Simulation summary

rhombohedral InGaZnO₄ (R3m) with Ti substituting for 25% of the Zn (3.1×10²¹ dopants per cm³), crystal with Ga and Zn in separate layers, periodic array of neutral dopants, at the undoped r2SCAN lattice, site symmetry m, no spin-orbit coupling by LAK on r²SCAN geometries (remark: not checked against measurements; another form is close in energy, and other methods may prefer it; the valence band edge is ill-defined) -> shift on doping of the fourth-lowest level into which the valence band edge splits (majority spin) -0.456 eV, spectral weight of the fourth-lowest level into which the valence band edge splits (majority spin) 38 %, shift on doping of the fifth-lowest level into which the valence band edge splits (majority spin) 5.234 eV, spectral weight of the fifth-lowest level into which the valence band edge splits (majority spin) 19 %
α-cristobalite SiO₂(101) surface with 4.9 single silanol groups per nm², band of the bend of OH bonded to Si (mixed with the Si-O stretch of OH bonded to Si; the higher in wavenumber of 2 such; one mode per cell) at the reacting site before the step O-HfCl3* + N2H4 → O-HfCl2(NHNH2)* + HCl (earlier: HfCl4 binds at O-H and loses Cl as HCl), 1.6 nm² cell by GGA-PBEsol (remark: such values missed their lab check in r2SCAN+rVV10) -> harm. freq. 906 cm^-1
θ-aluminium oxide, (N_{O}–Si_{Al}) defect complex, in its lowest form at each charge by HSE06 (remark: the supercell may bias an open shell's anisotropy; not checked against measurements) -> biaxial strain coefficient of the formation energy ((001) plane, tensile strain positive) in charge state +1, Fermi energy at the valence-band maximum -61 meV/%, strain derivative of the defect formation energy under uniaxial tension along [100], charge state +1, Fermi level at the VBM -29 meV/%
cubic indium sesquioxide, (N_{O}–Ti_{In}) defect complex, in its lowest form at each charge by HSE06 (remark: not checked against measurements) -> lowest eigenvalue of the elastic dipole tensor in charge state +2, with the Fermi level at the VBM (positive for lattice expansion) -6.2 eV, intermediate principal component of the defect elastic dipole in charge state +2, Fermi energy at the valence-band maximum, positive for a defect that expands the host -2.5 eV, largest eigenvalue of the defect force-dipole tensor at charge +2, with the Fermi level at the valence band edge (positive when the defect expands the lattice) 0.0 eV
B4 zinc monoxide, (Cu_{Zn}–Sn_{Zn}) defect complex, charge +2, spin 1/2, about C1 symmetry, nucleus: Cu with 4 O at 1.89 to 2.30 Å, part of the defect and with the most spin by DD-PBE0 on HSE06 geometries (remark: transition-metal guests' couplings missed their lab check; the orbital term is left out, and may be large) -> anisotropic part (A∥ − A_iso)/2 of the ⁶³Cu hyperfine interaction -282 MHz
pristine In₀.₅Ga₀.₅As (110) facet, surface Ga atom (bonded to 3 As, and to O of the adsorbate; 0.6 Å below the adsorbate-free surface's top heavy atom) beside intact adsorbed acetylacetone (enol), coverage 0.69 per nm² by r²SCAN ΔSCF on r²SCAN+rVV10 geometries (remark: its lab check passed, but had no case like this; the alloy is an ordered stand-in) -> binding energy offset of the gallium 2p3/2 photoemission peak from the substrate's own peak 0.17 eV, initial-state contribution to the Ga 2p3/2 core-level shift relative to the substrate peak -0.14 eV, final-state component of the Ga 2p3/2 CLS (referenced to the substrate line) 0.31 eV
single F atom on a pristine freestanding hexagonal SiO₂ bilayer by HSE06-D3(BJ) on r²SCAN+rVV10 geometries (remark: barely checked against measurements) -> E_b (most stable site, vs. free atom, positive when bound) 0.81 eV, deepest-site energy with respect to half a F₂ molecule -0.05 eV
an O vacancy near the interface of Al2O3 on As-terminated GaAs(001), 2.2 Å into the amorphous Al2O3 from interface 1, the upper As-terminated (001) face of GaAs against Al2O3, at a site bonded to 4 Al by TASK (remark: one site in one model; a metastable level in HSE06; a nearby site is lower; a lower state of another sort isn't counted; includes a wider rearrangement of the stack; not converged with the cell's size; a lower structure may be missing; the same calculation in HSE06 missed its lab check) -> energy of the +2/+1 transition level relative to the valence-band edge of GaAs 0.46 eV